{"compound": "trigonal Al3As3Si3SeS2", "space_group": "P31m", "method": "rev-vdW-DF2", "volume per atom [Å³/atom]": 23.3}
{"compound": "hexagonal InN", "space_group": "P-6m2", "method": "AM05+SOC", "density of electronic states g(E) within roughly 0.2 eV on either side of the Fermi level [states/eV per atom]": 0.192}
{"compound": "wolframite-type ScNbO4", "space_group": "P2/c", "system": "+3% biaxial strain in the (001) plane", "method": "r²SCAN+D3(BJ)", "strain energy Es [meV per atom]": 18.58, "half-trace of the in-plane stress tensor (compression negative) [GPa]": 8.251}
{"compound": "triclinic Cu2ZnGeTe2Se2", "space_group": "P1", "method": "DFT (LDA)", "volume per atom [Å³/atom]": 23.1}